Within DFT-PBE, NaLiIn₂Te₄ in I422 (remark: doubtful: it includes the strain energy of another functional's geometry) is found to have an energy of mixing from NaInTe2 and LiInTe2 in the I4/mcm structure of 2.600 meV/atom.